Simulation summary

Ni₇CrTa₁₆O₄₈ (C2/m, No. 12) | r²SCAN+U | calculated band gap 0.3 eV
NaRuOBr₄ (C2/m, No. 12) | r²SCAN+rVV10 | density 4.63 g/cm³ | energy above competing phases 66 meV/atom | cohesive energy 3.22 eV/atom | states at Fermi level 0.54 per eV per atom
TbAs3S6 (P21/m) | HSE06 hybrid DFT (remark: 4f levels left out) | calculated band gap 1.3 eV
Sr₅NiNb₃₆O₉₆ (Pm, No. 6) | HSE06 hybrid DFT | calculated band gap 3.8 eV
Pb₂SbI (0001) (R3̄m, No. 166) | r2SCAN meta-GGA | surface energy 0.2 J/m2
BaCaTi₂O₆ (120) (Amm2, No. 38) | r²SCAN+rVV10 | surface energy 1.5 J/m2
Ba₂Mg₃F₁₀ (C2/m, No. 12) | r²SCAN+rVV10 | density 4.58 g/cm³ | energy above competing phases -3 meV/atom | cohesive energy 5.29 eV/atom
Tl2SnSb (P4mm), (110) surface | r2SCAN meta-GGA | work function 3.9 eV
PbPtS (P2₁3, No. 198) | r2SCAN meta-GGA | formation energy -0.5 eV/atom
HfWTc2 (Fm-3m) | r2SCAN meta-GGA | surface energy of the lowest termination of the easiest face 2.82 J/m² | work function of the lowest termination of the easiest face 4.43 eV
LaCoAsH (P4/nmm), (101) surface | r2SCAN meta-GGA | work function 3.9 eV
Ca₂Pd₂Sn (C2/c, No. 15) | r2SCAN meta-GGA | volume 23 Å³/atom
PZT 60/40 (Cm, No. 8), point defect Cu(Pb) | the study of a defect (r²SCAN, along one configuration coordinate) | width of the defect's emission band at half its height, at 300 K 0.69 eV | defect's Huang-Rhys factor 41.0
Ag₂GaAlSe₄ (I4̄, No. 82) | an optimally tuned hybrid with spin-orbit coupling | calculated band gap 2.3 eV
Cd2Zn3S5 (C2) | r²SCAN+rVV10 | volume 21 Å³/atom
KNbO3 (Amm2), (031) surface | r2SCAN meta-GGA | surface energy 1.0 J/m2